DFT results

formula	space group	case	method	net magnetic moment μ [μB per atom]
orthorhombic Gd2NiZn3	Pmm2, No. 25	+1.5% axial strain in the [010] direction	r2SCAN	2.5
tetragonal CoPd5Pt2	I4/mmm, No. 139	ferromagnetic (110) sheets with alternating magnetization	PBEsol	0.0